r²SCAN predicts that intermetallic Pd₃Pt₂Zn [Cmmm, No. 65] has a shear modulus G of 61.5 GPa, a Young's modulus of 168 GPa, a Poisson coefficient of 0.36, a ρ of 14.5 g/cm^3, a modulus of hydrostatic compression of 203 GPa and a universal anisotropic index of 0.74.

r2SCAN+rVV10 gives Sc3Te4 [R3m] a shear modulus G of 18.0 GPa, a Young's modulus of 45.9 GPa, a Poisson coefficient of 0.28, a ρ of 5.33 g/cm^3, a modulus of hydrostatic compression of 33.2 GPa and a universal anisotropic index of 1.4.